Calculated properties

We ran r²SCAN on r²SCAN+rVV10 geometries on a surface Cu atom (bonded to 9 Cu, and to Cl and Zr of the adsorbate; 0.1 Å above the adsorbate-free surface's top heavy atom; one of 4 alike) beside intact adsorbed ZrCl4 on adsorbate-free Cu(111) (surface coverage 1.14 nm⁻²) and found that its ground-state QTAIM charge of Cu is 0.11 e and its Q_Bader of Cu (final state, incl. core-hole charge) is 0.61 e. When vacancy-mediated migration of Cu in nickel monosilicide (Pnma, No. 62) (substitutional on the Si site, paired with a Si vacancy, b < a < c setting) is calculated with r²SCAN, the copper Bader net charge in the minimum-energy state is 0.07 e, the m_Cu, lowest-energy state is 0.0 Bohr magnetons, the relaxation volume Ω_rel of the lowest-energy state is -6.6 Å3, the shortest Cu-Ni distance in the lowest-energy state is 2.42 Å and the shortest Cu-Si distance in the lowest-energy state is 2.51 Å. We ran r²SCAN on Cu migration by the interstitial mechanism in TaN (P-6m2) and found that its copper Bader net charge in the minimum-energy state is -0.22 e, its m_Cu, lowest-energy state is 0.0 Bohr magnetons, its relaxation volume Ω_rel of the lowest-energy state is 13.8 Å3, its shortest Cu-N distance in the lowest-energy state is 1.86 Å and its shortest Cu-Ta distance in the lowest-energy state is 2.36 Å. We ran r²SCAN on Cu substituting for Zn at the I1 intrinsic stacking fault on (0001) in zinc monoxide (P6_3mc, No. 186) (q = -1) (remark: the charge may not stay on the guest) and found that its Bader charge on Cu at the site closest to the fault plane is 0.87 e, its nearest-neighbor distance of Cu on the site nearest the fault plane is 2.005 Å, its QTAIM charge of Cu at a site remote from the fault is 0.89 e and its distance between Cu and its closest neighboring atom, far from the fault is 1.989 Å. We ran r²SCAN on a vacancy of O next to a vacancy of O in Cu2O (Pn-3m) (charge 0, atom: Cu with 1 O at 1.96 Å and 3 Cu at 2.45 to 2.46 Å, 1.5 Å from the defect) (remark: the vacancy's electrons may be shared out unevenly) and found that its Cu Bader charge q (ground state) is 0.24 e and its defect-induced change in the Bader charge on copper is -0.31 e. We ran r²SCAN on a single interstitial Cu atom in a-TiB2 (atom relaxed after insertion at the largest voids, unweighted mean over sites) (remark: a learned potential made the glass) and found that its Bader effective charge of Cu at its stable site, positive for electron loss is -0.04 e, its Bader volume of Cu at rest is 11.4 Å3, its magnetic moment of Cu at its equilibrium site is 0.0 Bohr magnetons and its nearest-neighbor distance of Cu in the relaxed structure is 2.02 Å. When Cu dissolved interstitially in low-k organosilicate glass (SiCOH) with two CH3 groups for every three Si (in charge state +1, mean value across supercells) is calculated with r²SCAN (remark: the glass is a bond-switching model), the Cu Bader charge, transition-state configuration of migration is 0.74 e, the total magnetization at the diffusion saddle point is 0 Bohr magnetons, the shortest interatomic distance to Cu at the migration transition state is 1.95 Å and the network deformation energy of the glass in the activated state of the diffusion hop is 0.63 eV. We ran r²SCAN+rVV10 on one Cu atom on free-standing monolayer 1H-WS2 with one S vacancy in the upper face (where it lands from below) and found that its electrons lost by Cu according to Bader charge analysis is 0.56 e, its Hirshfeld spin population of Cu, N↑ − N↓ is 0.06 Bohr magnetons, its total magnetization is 1 Bohr magnetons, its r_min(Cu–S) is 2.22 Å and its r_min(Cu–W) is 2.69 Å.